Calculated properties

crystal  theory  energy of Mn²⁺'s emission from r2SCAN+U [eV]
melilite-type Ca2ZnGe2O7  r2SCAN+U, scaled to measurement  2.43
cubic perovskite cesium calcium chloride  r2SCAN+U, scaled to measurement  2.23